{"formula": "ScGe2SbS5", "case": "sheet", "xc": "PBE", "remark": "doubtful", "electron affinity χ [eV]": 5.53}
{"formula": "WReS2Se2", "case": "2D sheet", "xc": "PW91", "remark": "doubtful", "electron affinity χ [eV]": 3.93}
{"formula": "MoSSe", "case": "2D sheet", "xc": "r2SCAN", "remark": "doubtful", "electron affinity χ [eV]": 3.68}
{"formula": "CdF2", "case": "2D sheet, biaxially strained in plane by +3%", "xc": "r2SCAN", "electron affinity χ [eV]": 4.41}
{"formula": "MoSTe", "case": "2D sheet", "xc": "PBEsol", "remark": "doubtful", "electron affinity χ [eV]": 3.35}
{"formula": "ZrSe2", "case": "2D sheet", "xc": "r2SCAN", "electron affinity χ [eV]": 5.15}
{"formula": "MoW2Te6", "case": "2D sheet", "xc": "LDA", "electron affinity χ [eV]": 3.82}
{"formula": "InBiNb2S4Se4", "case": "2D sheet", "xc": "PW91", "electron affinity χ [eV]": 5.37}
{"formula": "BiSbSeTe2", "case": "2D sheet", "xc": "HSE06", "remark": "doubtful", "electron affinity χ [eV]": 4.15}
{"formula": "H2MnO2", "case": "2D sheet", "xc": "r2SCAN", "electron affinity χ [eV]": 1.24}
{"formula": "In3GaTe4", "case": "sheet, +1.5% biaxial strain in its plane", "xc": "HSE06@PBE", "electron affinity χ [eV]": 4.06}
{"formula": "PdSe2", "case": "2D sheet", "xc": "PBEsol", "electron affinity χ [eV]": 4.02}
{"formula": "InGa5Te5Se", "case": "2D sheet, biaxially strained in plane by +1.5%", "xc": "PBE", "remark": "doubtful", "electron affinity χ [eV]": 4.14}
{"formula": "InSe", "case": "sheet, +1% biaxial strain in its plane", "xc": "r²SCAN+D4", "electron affinity χ [eV]": 4.35}
{"formula": "Bi2Se2Te", "case": "2D sheet, biaxially strained in plane by -1.6%", "xc": "RPBE+D3", "electron affinity χ [eV]": 4.50}
{"formula": "GeNBr", "case": "2D sheet, keeping the TiNBr lattice", "xc": "PBEsol", "electron affinity χ [eV]": 5.38}
{"formula": "BiSbSe3", "case": "2D sheet", "xc": "revPBE", "electron affinity χ [eV]": 4.82}
{"formula": "WSe2", "case": "sheet, on the lattice of WS2", "xc": "PBE", "electron affinity χ [eV]": 3.52}
{"formula": "SnSe2", "case": "sheet, +6% biaxial strain in its plane", "xc": "PBEsol", "electron affinity χ [eV]": 5.49}
{"formula": "ZrSSe", "case": "sheet", "xc": "LDA", "electron affinity χ [eV]": 5.43}
{"formula": "WSSe", "case": "2D sheet", "xc": "PBE", "electron affinity χ [eV]": 3.70}
{"formula": "CrGeTe3", "case": "2D sheet, keeping the CrSiTe3 lattice", "xc": "PBEsol", "electron affinity χ [eV]": 4.68}
{"formula": "CdCl2", "case": "2D sheet, biaxially strained in plane by -0.8%", "xc": "HSE06", "electron affinity χ [eV]": 3.54}
{"formula": "Ta2NiO5", "case": "2D sheet", "xc": "r2SCAN", "electron affinity χ [eV]": 5.38}
{"formula": "SnSb2Te4", "case": "sheet, -1.5% biaxial strain in its plane", "xc": "HSE06@PBE", "electron affinity χ [eV]": 3.76}
{"formula": "Bi2InSbTe6", "case": "2D sheet, biaxially strained in plane by +0.5%", "xc": "HSE06", "remark": "doubtful: the step to a band edge, which was taken from another method's bands, may not hold here", "electron affinity χ [eV]": 4.45}
{"formula": "GaTe", "case": "sheet, +2.4% biaxial strain in its plane", "xc": "r2SCAN", "electron affinity χ [eV]": 3.82}
{"formula": "MoTe2", "case": "2D sheet, uniaxial strain ε_yy = +1.6%, y in-plane and ⊥ shortest lattice vector", "xc": "PBE", "electron affinity χ [eV]": 3.88}
{"formula": "AsSbSTe2", "case": "2D sheet, biaxially strained in plane by -1.5%", "xc": "PBE+D3(BJ)", "remark": "doubtful", "electron affinity χ [eV]": 4.86}
{"formula": "SnNBr", "case": "2D sheet", "xc": "HSE06", "electron affinity χ [eV]": 4.77}
{"formula": "ordered BiBr1.5I1.5", "case": "2D sheet, uniaxial strain ε_yy = +4.8%, y in-plane and ⊥ shortest lattice vector", "xc": "r2SCAN", "remark": "doubtful", "electron affinity χ [eV]": 4.13}
{"formula": "CdPb3O4", "case": "2D sheet, biaxially strained in plane by +2.4%", "xc": "rev-vdW-DF2", "remark": "doubtful", "electron affinity χ [eV]": 3.03}